First-principles data

| Compound | Case | Theory | Remark | Principal ¹⁷O hyperfine value (smallest in size) [MHz] | Principal ¹⁷O hyperfine value (middle in size) [MHz] | Principal ¹⁷O hyperfine value (largest in size) [MHz] | Core-polarization part of the isotropic ¹⁷O hyperfine coupling [MHz] |
|---|---|---|---|---|---|---|---|
| alpha-quartz silica | N–H complex (N$_{O}$–H$_{i}$), charge -1, spin 1/2, about C1 symmetry, nucleus: O with 2 Si at 1.60 to 1.69 Å, 2.87 Å from the atom with the most spin | hybrid DFT (HSE06) | this charge is never the stable one | -105 | -106 | -144 | 8.36 |
| monoclinic hafnia | Mo-for-Hf substitution (Mo$_{Hf}$), charge -2, spin 1, about C1 symmetry, nucleus: O with 2 Hf at 2.01 to 2.03 Å and 1 Mo at 2.06 Å, 2.06 Å from the atom with the most spin | hybrid DFT (HSE06) | this charge is never the stable one | -1.50 | -3.79 | 5.79 | 2.58 |